DFT results

1. freestanding ZrO2 membrane with (-111) faces and 6 cation layers, derived from the monoclinic P21/c polymorph, with 2 H2O taken up on each face, doped with 1 Ti for Zr per 44 Å² cell, dopants in the middle layers: LDA on r2SCAN+rVV10 geometries (remark: not checked against measurements; sensitive to the arrangement of H) unsigned change in vacuum-level step relative to the undoped film 0.07 eV